First-principles data

K2NaGeOF5 (I4mm, no. 107), (110)-plane biaxial strain: +2.25%
functional: DFT (r2SCAN)
direction-averaged hole mass m_h (harmonic mean): 2.796 m₀
strain energy: 3.249 meV/atom
mean biaxial stress (tension positive): 2.002 GPa

Fe2Pd3Ni3 (Pmmm, no. 47), (001)-plane biaxial strain: -3%
functional: DFT (PBEsol)
lattice parameter a: 3.525 Å
unit cell dimension b: 3.596 Å
lattice constant c: 7.599 Å
crystal density: 10.46 g cm⁻³
average nearest-neighbour interatomic distance: 2.518 Å
shortest Fe–X distance (X in the first shell): 2.518 Å